Computed values

bixbyite indium oxide (space group Ia3̄), O vacancy (V_O), charge +1, spin 1/2, about C1 symmetry, nucleus: In with 5 O at 2.07 to 2.20 Å, 3.56 Å from the atom with the most spin; HSE06 (remark: probably depends on the cell's size; the isotropic part lacks core polarization); isotropic ¹¹⁵In hyperfine coupling a 503 MHz; axial ¹¹⁵In hyperfine coupling b (A∥ = a + 2b) 6.90 MHz
monoclinic IGZO (InGaZnO₄) (space group P2/m), Se atom occupying an O lattice site (Se_O), Ga and Zn ordered in rows, charge +1, spin 1/2, on the O site with 2 Ga and 2 Zn at a mean 2.03 Å, about Cs symmetry, nucleus: In with 6 O at 2.12 to 2.27 Å, 3.44 Å from the atom with the most spin; r2SCAN on HSE06 geometries (remark: this charge is never the stable one; the isotropic part lacks core polarization); isotropic ¹¹⁵In hyperfine coupling a -27.7 MHz; axial ¹¹⁵In hyperfine coupling b (A∥ = a + 2b) -0.59 MHz
indium phosphide (InP), P self-interstitial (Pᵢ), charge 0, spin 1/2, about Cs symmetry, nucleus: In with 5 P at 2.53 to 2.93 Å, 2.93 Å from the atom with the most spin, mean of 2 alike; DD-PBE0 on HSE06 geometries (remark: the isotropic part lacks core polarization); isotropic ¹¹⁵In hyperfine coupling a -15.7 MHz; axial ¹¹⁵In hyperfine coupling b (A∥ = a + 2b) -4.92 MHz
monoclinic hafnium oxide (space group P2₁/c), In atom occupying a Hf lattice site (In_Hf), charge 0, spin 1/2, about C1 symmetry, nucleus: In with 7 O at 2.09 to 2.49 Å, part of the defect, 2.49 Å from the atom with the most spin; PBEsol on HSE06 geometries (remark: a lower, rearranged state exists; the isotropic part lacks core polarization); isotropic ¹¹⁵In hyperfine coupling a -74.5 MHz; axial ¹¹⁵In hyperfine coupling b (A∥ = a + 2b) 2.62 MHz
silicon (Si), pair made of a substitutional In dopant and a substitutional In dopant (In_Si–In_Si), charge -1, spin 1/2, about D3d symmetry, nucleus: In with 3 Si at 2.51 Å and 1 In at 2.78 Å, part of the defect and with the most spin, mean of 2 alike; DD-PBE0 on HSE06 geometries (remark: the isotropic part lacks core polarization); isotropic ¹¹⁵In hyperfine coupling a 41.1 MHz; axial ¹¹⁵In hyperfine coupling b (A∥ = a + 2b) 128 MHz